Task: estimate the GGA-PBEsol result for TiTaNbCo₉ in P4mm, tetragonal (+1.5% (110) biaxial strain).
Answer: length of lattice vector a 3.579 Å, c-axis lattice parameter 10.84 Å, ρ_calc 10.19 g/cm^3, average nearest-neighbour interatomic distance 2.500 Å, shortest Nb nearest-neighbour distance 2.500 Å and first-shell Nb bond distance (max.) 2.564 Å

Task: estimate the PET-OMat-S (machine-learned potential) result for BaCoOSe in Cmcm.
Answer: Voigt–Reuss–Hill shear modulus 25.57 GPa and VRH-averaged elastic modulus E 64.93 GPa

Q: What does MS2 give for Sr₂BiNbO₆ in Pmm2, orthorhombic (remark: doubtful)?
A: The reciprocal of the direction-averaged inverse hole effective mass is 1.109 m_0.

Task: estimate the GGA-PBEsol result for SnGeSi₄O₁₂ in C2, monoclinic (-2.4% (001) biaxial strain).
Answer: atomic volume 13.1 Å³ per atom

Task: estimate the MACE-MPA-0 (machine-learned potential) result for Ni6AuCu2Sn3 in P-3m1.
Answer: atomic volume 13.9 Å³ per atom

Q: What does GGA-PBEsol give for ordered WGe₀.₅Si₀.₅O₄ in P4̄m2, tetragonal (remark: doubtful)?
A: The density of states within about 0.4 eV of the Fermi energy is 0.458 states/eV per atom.

Task: estimate the r²SCAN result for CsN₃ in P4/mmm, tetragonal.
Answer: me* 0.69 m_0

Q: What does EAM (force field) give for D022 TaAl3 in I4/mmm (-1% uniaxial strain along [110]) (remark: without LO-TO splitting)?
A: The highest-frequency Γ mode without LO–TO splitting is 290 1/cm.

Q: What does GGA-PBE give for SrLaFe₂O₆ in P4/mmm, tetragonal (antiferromagnetic order between adjacent (001) planes)?
A: The density of states within about 0.2 eV of the Fermi energy is 0.360 states/eV per atom and the highest spin moment of any atom is 3.135 μB.

Q: What does PBE+U give for TlCoTiF7 in Cmcm?
A: The E_form is -2.96 eV atom⁻¹.

Q: What does GGA-PBEsol give for In2GaAlN4 in P3m1 (-1.2% uniaxial strain along [0001])?
A: The me* is 0.10 m_0.

Q: What does PET-MAD-S 1.6 (machine-learned potential) give for ordered Ga₀.₅In₀.₅As₀.₅Sb₀.₅ in R3m, rhombohedral?
A: The E_form is -0.32 eV atom⁻¹.

Q: What does revTPSS give for Hf3Nb3C2N4 in C2/m (C2/m order with 33% unlike pairs) (remark: doubtful: it includes the strain energy of another functional's geometry)?
A: The energy relative to the C2/m ordering with 50% unlike pairs is 5.440 meV/atom.

Q: What does optB88-vdW give for LiCuIn₂Te₄ in I4̄, tetragonal (+3% (001) biaxial strain)?
A: The calculated electronic band gap is 0.57 eV.

Task: estimate the PBE+D3(BJ) result for PbZnI₄ in P3m1, trigonal.
Answer: length of lattice vector a 4.223 Å, c-axis lattice parameter 13.99 Å, ρ_calc 5.997 g/cm^3, average nearest-neighbour interatomic distance 3.048 Å, shortest Pb nearest-neighbour distance 3.198 Å and first-shell Pb bond distance (max.) 3.199 Å

Q: What does GGA-PBEsol give for BaPbSn2O6 in I4mm?
A: The E_form is -1.91 eV atom⁻¹.